Calculated properties

| Formula | System | Theory | Remark | Transition level above valence band of bixbyite In2O3 (+6/+5) [eV] | Transition level above valence band of bixbyite In2O3 (+5/0) [eV] |
|---|---|---|---|---|---|
| N on O's site with added H near the interface of amorphous Al2O3 on bixbyite In2O3(001) | 2.5 Å into the bixbyite In2O3 from interface 1 | TASK | one site in one model; the passivant doesn't stay bonded at the defect; includes a wider rearrangement of the stack; an unsure charge correction; its depth differs with its charge; the same calculation in HSE06 missed its lab check | 0.63 | 0.74 |